Simulation summary

P_Ni at the Σ7 (321)[-111] STGB in CsCl-type NiAl, 1.09 solute atoms per nm²; LAK + Landauer transport (remark: the same calculation in r2SCAN missed its lab check on pure metals' clean boundaries; may not be converged); specific resistance added to the clean boundary's: 0.235 fΩ m²; specific resistance: 1.03 fΩ m²; mean electron reflection probability: 51.7 %; Landauer conductance per area: 0.5040 ×10¹⁵ S/m²
Mg substituting for Si at the tetragonal WSi2(110)/Ti-terminated TiN(111) coincidence interface, most stable site, one solute atom per 0.71 nm², matched at 4:9 surface cells, rotated by 0.2°, TiN strained by 1.2% and 0.4%; r2SCAN meta-GGA (remark: an idealized interface, with no sites tried inside the TiN); Voronoi volume of the Mg solute: 14.9 Å³
Ga3AlP4 (P-43m), point defect O_i, an ordered alloy; DD-RSH-CAM; distance from the O atom to its nearest neighbour, P (charge 0): 1.57 Å; distance from the O atom to its nearest neighbour, Al (charge -2): 1.83 Å
unmodified AlN (10-10) surface, ordered monolayer of the alcohol C12H26O (R-OH → RO* + H*, R = dodecyl, H* on a surface anion), 3.24 molecules per nm², 1 per cell; rev-vdW-DF2 (remark: this kind of calculation missed its lab check); monolayer thickness (from the uncoated surface's top atom to the molecules', not counting H): 10.5 Å
a free-standing (100) film of 6 cation layers cut from cubic (fluorite, Fm-3m) CeO2, with 1 HCl taken up on each face per 29 Å² cell; r2SCAN+rVV10 (remark: not checked against measurements); effective coordination number in cation layer 1 (counted from the surface, mean of both faces): 6.5; effective coordination number in cation layer 2 (counted from the surface, mean of both faces): 7.8; effective coordination number in cation layer 3 (counted from the surface, mean of both faces): 8.0
amorphous In2O3, O atom (bonded to 4 In; 3.20 Å from the defect) at interstitial H (charge -1; as H on metal; nearest metals In at 1.9 Å, In at 2.7 Å, In at 2.9 Å, In at 3.1 Å and In at 3.2 Å); HSE06 on r2SCAN geometries (remark: such values missed their lab check; a learned potential made the glass; usually not the lowest form at this charge); quadrupole coupling C_Q of ¹⁷O: 4.34 MHz
molybdenum (Im-3m), Mn_Mo-N_i pair, 108-site supercell, 2.16 Å apart, sharing 4 host neighbours, N beside 5 Mo; r2SCAN meta-GGA (remark: the functionals find different magnetic states; this functional magnetizes the host in some of these cells, perhaps spuriously); magnetic moment of Mn: 3.52 μB; magnetic moment of N: 0.02 μB
H on Mo3Si(110), Si-terminated and precovered with 8.9 Si adatoms/nm², 1.35 nm² cell; rev-vdW-DF2 (remark: this method missed its lab check on clean surfaces); formation energy (against H2(g)): -0.40 eV; change in adsorption energy from the clean surface (positive if weaker): -0.31 eV
monoclinic hafnium(IV) oxide, W_Hf–V_O complex, charge -1, spin 3/2, on the O site with 3 Hf at a mean 2.08 Å, about C1 symmetry, nucleus: O with 1 W at 2.13 Å and 3 Hf at 2.13 to 2.21 Å, 2.13 Å from the atom with the most spin; PBEsol on HSE06 geometries; isotropic ¹⁷O hyperfine coupling a: -1.17 MHz; axial ¹⁷O hyperfine coupling b (A∥ = a + 2b): 2.60 MHz; quadrupole coupling eQVzz/h of ¹⁷O: -1.65 MHz; net spin on the atom (in its Voronoi cell): 0.146 electrons
amorphous GaZnO_x (Ga/Zn = 2/1), Zn atom (bonded to 4 O; to 5 O without the defect; 2.32 Å from the defect) at an O vacancy (charge +2; the missing O was bonded to 2 Ga and 1 Zn; nearest metals Ga at 1.8 Å, Zn at 2.3 Å, Ga at 2.4 Å, Ga at 3.1 Å and Ga at 3.1 Å); r2SCAN meta-GGA (remark: not checked against measurements; a learned potential made the glass; without the cell's charged background, about 0.2 eV higher per unit of positive charge; with the core hole its sign may differ); initial-state Zn 1s binding-energy shift (relative to its element's mean in the defect-free film): -0.18 eV; initial-state Zn 1s binding-energy shift (relative to the same atom without the defect): 0.49 eV
Si dangling bond backed by Si_2O, with added OH, in the interface region of Al2O3 on a Si(001) substrate, 0.6 Å into the Si from interface 1, the upper (001) face of Si against Al2O3; r2SCAN meta-GGA (remark: one site in one model; the site was built around H, so may be tight; a lower structure may be missing; not checked against measurements); passivation reaction energy (negative if exothermic) exchanging atoms with O2 molecules and H2 molecules (Fermi level at mid-gap of Si): -4.55 eV; passivation reaction energy (negative if exothermic) from H2O, releasing 1/2 H2 (Fermi level at mid-gap of Si): -2.07 eV
gaseous AlMe2(GeH3), name: (germyl)dimethylaluminium; binary-encounter-Bethe (BEB) theory on G0W0 levels//ωB97X-D3(BJ) (remark: this method missed its lab check); peak total electron-impact ionization cross section: 15.1 Å²